Calculated properties

Q: What does HSE06 give for substitutional vanadium on the Al site in Al$_{8}$SbAs$_{7}$ in F$\bar{4}$3m (ordered alloy, 16e site, 3 As + 1 Sb neighbours at a mean 2.49 Å)?
A: The distance from the V atom to its nearest neighbour, As (charge 0) is 2.47 Å, the displacement of the V atom from the lattice site (charge 0) is 0.08 Å, the distance from the V atom to its nearest neighbour, As (charge -1) is 2.51 Å and the displacement of the V atom from the lattice site (charge -1) is 0.22 Å.